{"formula": "W2Co2CuAl3", "sg": "#47", "xc": "vdW-DF-cx", "computed band gap [eV]": 0.00}
{"formula": "Fe2RhPtB4", "sg": "#6", "xc": "MACE-MPA-0 (machine-learned potential)", "lowest optical phonon at the zone centre (negative if imaginary) [cm⁻¹]": 78.74}
{"formula": "SrAl2Se4", "sg": "#66", "xc": "vdW-DF-cx", "volume [Å³ per atom]": 26.7}
{"formula": "Li6PAs", "sg": "#187", "case": "+4.5% biaxial strain in the (10-10) plane, other dimensions held", "xc": "DFT-PBE", "mean electron effective mass [electron masses]": 0.31}